PBE0-D3(BJ) run on gas-phase reaction SnMe3(O2CH) → SnMe3 + O2CH finished: shortest Sn-O distance to the leaving ligand in the reactant = 2.074 Å, longest Sn-O distance to the leaving ligand in the reactant = 2.865 Å, total Wiberg-Mayer bond order to the leaving ligand = 0.60, relaxed force constant of the bond that breaks = 178 N/m, Bader charge on the leaving ligand in the reactant = -0.73 e, electronic dissociation energy to unrelaxed fragments = 436 kJ/mol